Calculated properties

When PtPd2Ti3Ge2Si (Amm2, orthorhombic) is calculated with GGA-PBEsol, the Ti3Pd3Ge2Si–Ti3Pt3Ge2Si mixing energy (P-62m endmembers as reference) is -5.147 meV atom⁻¹.
When Ti3PdPt2Ge2Si (Amm2) is calculated with r2SCAN meta-GGA, the Ti3Pd3Ge2Si–Ti3Pt3Ge2Si mixing energy (P-62m endmembers as reference) is -5.226 meV atom⁻¹.